Within r2SCAN, Ir (fcc) sigma-9 (114)[11̄0] symmetric tilt boundary containing P (one Ir atom replaced by solute per 1.25 nm² of GB, 0.3 Å from the boundary plane) (remark: this method missed its lab check; the solute relaxes over 1 Å off that site) is found to have a segregation energy from a substitutional site in bulk Ir (negative if bound) of -1.46 eV.